Calculations on the point defect W_Zr in polar orthorhombic zirconium oxide with the study of a defect in HSE06 (with r2SCAN's lattice and size correction) yield a donor level below the CBM (HSE06) of 2.17 eV, a HSE06 acceptor ionisation energy of the defect, measured from the top of the valence band of 4.59 eV and a depth of the deepest CTL from the closest band edge (HSE06 hybrid functional) of 2.55 eV.

Calculations on AgHoTe2 (P-421m, no. 113) with r2SCAN meta-GGA yield an average volume per atom of 29.4 A^3/atom.

Calculations on the point defect C_i in skutterudite cobalt triarsenide with the study of a defect (r2SCAN, against HSE06's band edges) yield a defect formation energy (DFE) with EF at the center of the band gap, under defect-favoring growth conditions of 4.13 eV and an interstitial formation energy at mid-gap (elemental reference) of 4.13 eV.

Calculations on SbSc5Te4 (R-3m, no. 166) with r2SCAN meta-GGA yield an average volume per atom of 25.6 A^3/atom.

Calculations on the (01-11) surface plane of neodymium oxyselenide (P-3m1, no. 164) with r2SCAN+rVV10 (remark: 4f levels left out) yield a semilocal electron affinity χ = E_vac − EC of 2.63 eV and an IE (semilocal DFT) of 5.10 eV.

Calculations on CaSe2Sn (P4/mmm, no. 123) with r2SCAN+rVV10 yield an average volume per atom of 26.4 A^3/atom.

With r2SCAN meta-GGA, we obtain for CrCoP (Pnma) a D_calc of 6.35 g/cm3, an energy relative to competing phases of 316 meV atom⁻¹, a cohesive energy of 4.11 eV atom⁻¹ and a N(EF) of 0.45 per eV per atom.

Calculations on La4O (Pm-3m, no. 221) with r2SCAN+rVV10 yield a bulk modulus B of 49 GPa.

With r2SCAN meta-GGA, we obtain for the (321) surface plane of Cu3Dy4Ga (Im-3m, no. 229) a surface formation energy of 1.25 J m-2.

Calculations on indium orthovanadate (Cmcm, no. 63) with r2SCAN meta-GGA yield an optical permittivity ε_opt of 3.86, a frequency of the lowest Γ-point optical mode of 108 cm⁻¹ and a highest optical phonon frequency for q → 0 including the nonanalytic term of 1008 cm⁻¹.

With r2SCAN+rVV10, we obtain for CaCdSSe (P3m1, no. 156) a bulk modulus B of 42 GPa.

With r2SCAN+rVV10, we obtain for the (102) surface plane of La3PtSn (Pnma, no. 62) a vacuum work function of 3.19 eV.

With HSE06, as a correction to r2SCAN+rVV10, we obtain for the (0001) surface of TlTbSe2 (R-3m) (remark: 4f levels left out) a HSE06 depth of the valence band maximum below the vacuum level of 3.78 eV and an EA (HSE06) of 2.04 eV.

With r2SCAN+rVV10, we obtain for ordered LiIn0.5Al0.5Te2 (C2, no. 5) a magnetic moment of 0.00 μB per atom.

Calculations on Al7CuO32Ru8 (P-1, no. 2) with r2SCAN meta-GGA (remark: the magnetic order is undecided) yield a magnetic moment of 0.00 μB per atom.

Calculations on Bi15Sc16HfS48 (R3) with r2SCAN meta-GGA yield a bulk modulus B of 66 GPa.

Calculations on In3GaSb4 (P-43m) with HSE06 hybrid DFT yield a magnetic moment of 0.00 μB per atom.

Calculations on geikielite (magnesium metatitanate) (R-3, no. 148) with r2SCAN meta-GGA yield a D_calc of 3.91 g/cm3, an energy relative to competing phases of -20 meV atom⁻¹ and a cohesive energy of 6.22 eV atom⁻¹. When it is measured, the density is 3.91 g/cm³ (single crystal, synthetic crystals, specific gravity).

Calculations on orthorhombic neodymium sesquisulfide with GGA-PBEsol yield a f → unoccupied band transition energy within Hubbard-I of 6.0 eV.

Calculations on the (010) surface of PdGe2 (Pnnm) with r2SCAN meta-GGA yield a surface formation energy of 0.91 J m-2.

Calculations on Co2TaTe2 (Pnma, no. 62) with r2SCAN+rVV10 yield a largest site-resolved magnetic moment of 1.17 μ_B, a net magnetization of 0.00 T, an abs((N_↑ − N_↓)/(N_↑ + N_↓)) at EF of 0.00 % and an energetic preference for ferromagnetism over the lowest-lying alternative ordering of -21 meV per magnetic atom.

With GGA-PBEsol, we obtain for Ni2Si3Zr2 (Cmcm, no. 63) (compare: mixture) an Eg (PBEsol) of 0.00 eV.

With r2SCAN meta-GGA, we obtain for CFe2ScSi (Cmcm, no. 63) a modulus of rigidity (G) of 76 GPa and a Young's modulus of 197 GPa.

With r2SCAN meta-GGA, we obtain for phi-AgIn2 (I4/mcm) a formation energy of -0.05 eV atom⁻¹.

With r2SCAN+rVV10, we obtain for the (01-15) surface plane of strontium orthoborate (R-3c, no. 167) a surface formation energy of 0.96 J m-2.

Calculations on interstitial Br in Co6Al19 (C2/m) with r2SCAN meta-GGA (remark: with one Al atom pushed out of its site, with the framework broken) yield a Br binding energy (one added atom) of -1.34 eV.

Calculations on GeSiTe3 (P21/c, no. 14) with derived from a search for surface states (r2SCAN+rVV10) (remark: may differ on a face or cut of like energy) yield a surface-to-bulk band gap ratio (semilocal DFT) of 100 %.

Calculations on O8Pb2Ti3 (C2/m, no. 12) with r2SCAN+rVV10 yield a formation energy of -2.74 eV atom⁻¹.

Calculations on Cu7Hf6Zn16 (Fm-3m, no. 225) with r2SCAN meta-GGA yield an average volume per atom of 14.6 A^3/atom.

With HSE06 hybrid DFT, we obtain for Fe2O12Pb3Te2 (Cc, no. 9) a calculated bandgap of 3.27 eV.

With r2SCAN meta-GGA, we obtain for Sr2Mg(AsO4)2 (P21/c) a modulus of rigidity (G) of 30 GPa and a Young's modulus of 79 GPa.

Calculations on Cu7O48VY24 (P1, no. 1) with r2SCAN+U (remark: the magnetic order is undecided) yield a largest site-resolved magnetic moment of 0.71 μ_B, a net magnetization of 0.00 T and an energetic preference for ferromagnetism over the lowest-lying alternative ordering of 0.0 meV per magnetic atom.